{"compound": "intermetallic Hf4CuGa", "space_group": "P4/mcc", "method": "DFT-HSE06", "remark": "doubtful: it includes the strain energy of another functional's geometry", "formation enthalpy [eV per atom]": -0.21}
{"compound": "ilmenite CdSnO3", "space_group": "R-3", "system": "Si substituting for Sn, 1 in 8", "method": "DFT-r2SCAN", "a [angstrom]": 5.406, "lattice parameter c [angstrom]": 15.03, "mean dopant–neighbour distance over the 6 closest atoms [angstrom]": 1.832, "change in cell volume per atom [%]": -2.454}
{"compound": "intermetallic SrPd2In", "space_group": "R-3m", "method": "DFT-HSE06", "mean density of states in a window of roughly ±0.2 eV centred on EF [states/eV per atom]": 0.416}
{"compound": "intermetallic RuCoNi", "space_group": "I4mm", "system": "(100) face, film thickness 10.2 Å", "method": "DFT-HSE06", "E_vac − EF [eV]": 4.23}
{"compound": "MgNi3", "space_group": "P63/mmc", "system": "(0001) surface, 6.2 Å film", "method": "SOGGA", "remark": "doubtful: it includes the strain energy of another functional's geometry", "specific surface energy [J/m2]": 1.93}
{"compound": "CdHg2ZnTe4", "space_group": "P-42m", "system": "Ag substituting for Zn, 1 in 4", "method": "r²SCAN+SOC", "remark": "doubtful: it includes the strain energy of another functional's geometry", "substitutional energy [eV]": 1.05}
{"compound": "cadmium mercury sulfide Cd3HgS4", "space_group": "Pmn2_1", "system": "(010) face, film thickness 14.3 Å", "method": "HLE17", "calculated minimum direct energy gap [eV]": 1.891}
{"compound": "intermetallic Mg3RhZn8", "space_group": "Cm", "system": "neutral zinc monovacancy (site 3 of 4), supercell of 36 atoms", "method": "DFT-r2SCAN", "remark": "doubtful: a label or description may not fit the structure that was computed", "mean density of states in a window of roughly ±0.4 eV centred on EF [states/eV per atom]": 0.255}